First-principles data

## hydroxylated (101) face of α-cristobalite SiO<sub>2</sub> with 4.9 OH nm⁻² present as single silanols, band of the Si-O stretch of OH bonded to Hf and Si (mixed with the bend of OH bonded to Si; motion of the slab's own bonds; one mode per cell) at the reacting site after the step O-HfCl3* + Me2NNH2 → O-HfCl2(NHNMe2)* + HCl (earlier: HfCl4 binds at O-H and loses Cl as HCl), in-plane cell area of 1.6 nm²
rev-vdW-DF2 results
remark: such values missed their lab check in r2SCAN+rVV10; the product may have lower forms
ν̃_harm: 826 cm^-1

## elementary step Si<sub>2</sub>Cl<sub>6</sub>* → 2 SiCl<sub>3</sub>* on a CoSi(100) slab exposing both Co and Si and precovered with 3.4 PF<sub>3</sub>/nm², in-plane cell area 1.17 nm²
rev-vdW-DF2 results
remark: the barrier may be far too high, as the path may not begin at the reactant's lowest pose; further bonds break past the saddle
Si–Si distance at the transition state (breaking bond): 3.06 angstrom
transition-state imaginary-mode wavenumber with immobile slab atoms, sign dropped: 123 cm^-1
net atomic Bader charges summed over the adsorbate in the transition state: -0.70 e
ZPE(TS) − ZPE(reactant state): -0.03 eV